compound  system  method  result
second transition state in the aqueous cleavage of the Si-O bond of Si(OH)3-OB(OH)3⁻ (a cluster model of borosilicate glass) by acid hydrolysis with H3O⁺  3 further explicit waters, etchant at 1 mol/L, associative path; at this point: Si-O breaks and 2 H transfers  ωB97M-V/SMD//B3LYP-D4  Si(central)–O(leaving) Wiberg index 0.34; intrinsic atomic orbital partial charge on the central silicon atom 1.88 e; IAO partial charge of the leaving oxygen atom -0.73 e
intermediate formed during Si–O scission of Si(OH)₃-OSi(OH)₃ (SiO₂ model cluster) by H₂F₃⁻ in water  3 further explicit waters, etchant at 1 mol/L, associative path; at this point: adduct  ωB97M-V/SMD//B3LYP-D4  Si(central)–O(leaving) Wiberg index 0.53; intrinsic atomic orbital partial charge on the central silicon atom 1.91 e; IAO partial charge of the leaving oxygen atom -1.02 e; Si-F WBO (newly formed bond) 0.48